DFT-PBEsol run on CaIr2Sn2(110) surface (P4/nmm, No. 129), d_slab = 8.7 Å finished: density of states within about 0.2 eV of the Fermi energy = 0.568 states/eV per atom